Calculated properties

double perovskite PtZnLa$_{2}$O$_{6}$, n-type conduction
functional: HSE06 + spin-orbit coupling
S (300 K, doping 1e+18 cm⁻³): -595 μV K⁻¹
S (300 K, doping 1e+19 cm⁻³): -397 μV K⁻¹
S (300 K, doping 1e+20 cm⁻³): -208 μV K⁻¹
S (300 K, doping 1e+21 cm⁻³): -66 μV K⁻¹

trigonal Zn$_{5}$SeS$_{4}$ in P3m1, #156, holes
functional: r2SCAN + spin-orbit coupling
S (300 K, doping 1e+18 cm⁻³): 384 μV K⁻¹
S (300 K, doping 1e+19 cm⁻³): 192 μV K⁻¹
S (300 K, doping 1e+20 cm⁻³): 79 μV K⁻¹
S (300 K, doping 1e+21 cm⁻³): 26 μV K⁻¹

HfGe2O6 in C2/c, holes
functional: r2SCAN + spin-orbit coupling
S (300 K, doping 1e+18 cm⁻³): 691 μV K⁻¹
S (300 K, doping 1e+19 cm⁻³): 492 μV K⁻¹
S (300 K, doping 1e+20 cm⁻³): 296 μV K⁻¹
S (300 K, doping 1e+21 cm⁻³): 114 μV K⁻¹

Sc2Rh5SiB2 in P4/mbm, holes
functional: HSE06 + spin-orbit coupling
S (300 K, doping 1e+18 cm⁻³): -9 μV K⁻¹
S (300 K, doping 1e+19 cm⁻³): -9 μV K⁻¹
S (300 K, doping 1e+20 cm⁻³): -10 μV K⁻¹
S (300 K, doping 1e+21 cm⁻³): -14 μV K⁻¹

arsenolamprite (arsenic), holes
functional: r2SCAN + spin-orbit coupling
remark: The undoped crystal's own electrons and holes change the coefficient by 10 μV/K or more up to 10¹⁹ per cm³ at 300 K, up to 10¹⁹ at 600 K and up to 10²⁰ at 900 K, and the second set's often at heavier doping and lower temperature too. Those values, of which some even have their sign reversed, hang on the gap, and on giving electrons and holes the same relaxation time. r2SCAN usually makes a gap too narrow. HSE06 gives these bands a gap of 0.28 eV
S (300 K, doping 1e+18 cm⁻³): 8 μV K⁻¹
S (300 K, doping 1e+19 cm⁻³): 144 μV K⁻¹
S (300 K, doping 1e+20 cm⁻³): 59 μV K⁻¹

monoclinic lithium aluminum chloride (LiAlCl$_{4}$) in P2$_{1}$/c, #14, holes
functional: r2SCAN + spin-orbit coupling
remark: The holes are so heavy that they may hop rather than move in bands, which the calculation assumes
S (300 K, doping 1e+18 cm⁻³): 778 μV K⁻¹
S (300 K, doping 1e+19 cm⁻³): 580 μV K⁻¹
S (300 K, doping 1e+20 cm⁻³): 382 μV K⁻¹
S (300 K, doping 1e+21 cm⁻³): 184 μV K⁻¹

rhombohedral BaTi$_{4}$P$_{6}$O$_{24}$ in R$\bar{3}$, #148, n-type conduction
functional: HSE06 + spin-orbit coupling
remark: The electrons are so heavy that they may hop rather than move in bands, which the calculation assumes
S (300 K, doping 1e+18 cm⁻³): -772 μV K⁻¹
S (300 K, doping 1e+19 cm⁻³): -573 μV K⁻¹
S (300 K, doping 1e+20 cm⁻³): -375 μV K⁻¹
S (300 K, doping 1e+21 cm⁻³): -181 μV K⁻¹

D024 HfPd3 in P63/mmc, electrons
functional: HSE06 + spin-orbit coupling
S (300 K, doping 1e+18 cm⁻³): 1 μV K⁻¹
S (300 K, doping 1e+19 cm⁻³): 1 μV K⁻¹
S (300 K, doping 1e+20 cm⁻³): 1 μV K⁻¹
S (300 K, doping 1e+21 cm⁻³): 2 μV K⁻¹

monoclinic WMg$_{3}$O$_{6}$ in P2$_{1}$/c, #14, holes
functional: r2SCAN + spin-orbit coupling
S (300 K, doping 1e+18 cm⁻³): 725 μV K⁻¹
S (300 K, doping 1e+19 cm⁻³): 527 μV K⁻¹
S (300 K, doping 1e+20 cm⁻³): 332 μV K⁻¹
S (300 K, doping 1e+21 cm⁻³): 152 μV K⁻¹

triclinic InSe$_{3}$ in P1, #1, holes
functional: r2SCAN + spin-orbit coupling
remark: The undoped crystal's own electrons and holes change the coefficient by 10 μV/K or more up to 10¹⁹ per cm³ at 900 K, and the second set's often at heavier doping and lower temperature too. Those values, of which some even have their sign reversed, hang on the gap, and on giving electrons and holes the same relaxation time. r2SCAN usually makes a gap too narrow. HSE06 gives these bands a gap of 1.37 eV
S (300 K, doping 1e+18 cm⁻³): 623 μV K⁻¹
S (300 K, doping 1e+19 cm⁻³): 426 μV K⁻¹
S (300 K, doping 1e+20 cm⁻³): 237 μV K⁻¹
S (300 K, doping 1e+21 cm⁻³): 62 μV K⁻¹

δ′-SrSiO3 in P21/c, electrons
functional: HSE06 + spin-orbit coupling
S (300 K, doping 1e+18 cm⁻³): -385 μV K⁻¹
S (300 K, doping 1e+19 cm⁻³): -196 μV K⁻¹
S (300 K, doping 1e+20 cm⁻³): -60 μV K⁻¹

tetragonal GaBe$_{2}$CuS$_{4}$ in I$\bar{4}$2m, #121, holes
functional: r2SCAN + spin-orbit coupling
S (300 K, doping 1e+18 cm⁻³): 612 μV K⁻¹
S (300 K, doping 1e+19 cm⁻³): 415 μV K⁻¹
S (300 K, doping 1e+20 cm⁻³): 228 μV K⁻¹
S (300 K, doping 1e+21 cm⁻³): 97 μV K⁻¹

delta-magnesium tetrahydroborate, holes
functional: r2SCAN + spin-orbit coupling
S (300 K, doping 1e+18 cm⁻³): 738 μV K⁻¹
S (300 K, doping 1e+19 cm⁻³): 541 μV K⁻¹
S (300 K, doping 1e+20 cm⁻³): 350 μV K⁻¹
S (300 K, doping 1e+21 cm⁻³): 188 μV K⁻¹

alpha-cristobalite aluminium phosphate, n-type conduction
functional: HSE06 + spin-orbit coupling
S (300 K, doping 1e+18 cm⁻³): -415 μV K⁻¹
S (300 K, doping 1e+19 cm⁻³): -224 μV K⁻¹
S (300 K, doping 1e+20 cm⁻³): -74 μV K⁻¹

triclinic VBiBaO$_{5}$ in P$\bar{1}$, #2, holes
functional: r2SCAN + spin-orbit coupling
S (300 K, doping 1e+18 cm⁻³): 631 μV K⁻¹
S (300 K, doping 1e+19 cm⁻³): 433 μV K⁻¹
S (300 K, doping 1e+20 cm⁻³): 241 μV K⁻¹
S (300 K, doping 1e+21 cm⁻³): 88 μV K⁻¹

loellingite iron diarsenide, holes
functional: r2SCAN + spin-orbit coupling
remark: The undoped crystal's own electrons and holes change the coefficient by 10 μV/K or more up to 10¹⁹ per cm³ at 600 K and up to 10²⁰ at 900 K, and the second set's often at heavier doping and lower temperature too. Those values, of which some even have their sign reversed, hang on the gap, and on giving electrons and holes the same relaxation time. r2SCAN usually makes a gap too narrow. HSE06 gives these bands a gap of 1.29 eV
S (300 K, doping 1e+18 cm⁻³): 737 μV K⁻¹
S (300 K, doping 1e+19 cm⁻³): 540 μV K⁻¹
S (300 K, doping 1e+20 cm⁻³): 344 μV K⁻¹
S (300 K, doping 1e+21 cm⁻³): 163 μV K⁻¹

orthorhombic nickel monophosphide (NiP) in Pbca, #61, holes
functional: HSE06 + spin-orbit coupling
S (300 K, doping 1e+18 cm⁻³): -2 μV K⁻¹
S (300 K, doping 1e+19 cm⁻³): -2 μV K⁻¹
S (300 K, doping 1e+20 cm⁻³): -2 μV K⁻¹
S (300 K, doping 1e+21 cm⁻³): 0 μV K⁻¹

ScNbO4 in C2/m, electrons
functional: HSE06 + spin-orbit coupling
S (300 K, doping 1e+18 cm⁻³): -508 μV K⁻¹
S (300 K, doping 1e+19 cm⁻³): -312 μV K⁻¹
S (300 K, doping 1e+20 cm⁻³): -135 μV K⁻¹
S (300 K, doping 1e+21 cm⁻³): -40 μV K⁻¹

trigonal bismuth iodide (BiI$_{3}$) in P$\bar{3}$1m, #162, holes
functional: HSE06 + spin-orbit coupling
S (300 K, doping 1e+18 cm⁻³): 575 μV K⁻¹
S (300 K, doping 1e+19 cm⁻³): 380 μV K⁻¹
S (300 K, doping 1e+20 cm⁻³): 211 μV K⁻¹
S (300 K, doping 1e+21 cm⁻³): 83 μV K⁻¹

trigonal TaSrAsO$_{6}$ in P312, #149, n-type conduction
functional: HSE06 + spin-orbit coupling
S (300 K, doping 1e+18 cm⁻³): -451 μV K⁻¹
S (300 K, doping 1e+19 cm⁻³): -258 μV K⁻¹
S (300 K, doping 1e+20 cm⁻³): -97 μV K⁻¹
S (300 K, doping 1e+21 cm⁻³): -28 μV K⁻¹

orthorhombic AgSbS in Pnma, #62, holes
functional: r2SCAN + spin-orbit coupling
remark: The undoped crystal's own electrons and holes change the coefficient by 10 μV/K or more up to 10¹⁸ per cm³ at 300 K, up to 10¹⁹ at 600 K and up to 10²⁰ at 900 K, and the second set's often at heavier doping and lower temperature too. Those values, of which some even have their sign reversed, hang on the gap, and on giving electrons and holes the same relaxation time. r2SCAN usually makes a gap too narrow. HSE06 gives these bands a gap of 0.70 eV
S (300 K, doping 1e+18 cm⁻³): 364 μV K⁻¹
S (300 K, doping 1e+19 cm⁻³): 194 μV K⁻¹
S (300 K, doping 1e+20 cm⁻³): 76 μV K⁻¹
S (300 K, doping 1e+21 cm⁻³): 41 μV K⁻¹

CuAlGeSe4 in I-4, electrons
functional: HSE06 + spin-orbit coupling
S (300 K, doping 1e+18 cm⁻³): -477 μV K⁻¹
S (300 K, doping 1e+19 cm⁻³): -286 μV K⁻¹
S (300 K, doping 1e+20 cm⁻³): -123 μV K⁻¹
S (300 K, doping 1e+21 cm⁻³): -37 μV K⁻¹

trigonal Li$_{2}$BaMgP$_{2}$O$_{8}$ in P$\bar{3}$, #147, n-type conduction
functional: r2SCAN + spin-orbit coupling
S (300 K, doping 1e+18 cm⁻³): -404 μV K⁻¹
S (300 K, doping 1e+19 cm⁻³): -215 μV K⁻¹
S (300 K, doping 1e+20 cm⁻³): -91 μV K⁻¹
S (300 K, doping 1e+21 cm⁻³): -65 μV K⁻¹

sodalite-type Al$_{6}$Cd$_{4}$O$_{12}$S, holes
functional: r2SCAN + spin-orbit coupling
remark: The holes are so heavy that they may hop rather than move in bands, which the calculation assumes
S (300 K, doping 1e+18 cm⁻³): 864 μV K⁻¹
S (300 K, doping 1e+19 cm⁻³): 666 μV K⁻¹
S (300 K, doping 1e+20 cm⁻³): 468 μV K⁻¹
S (300 K, doping 1e+21 cm⁻³): 270 μV K⁻¹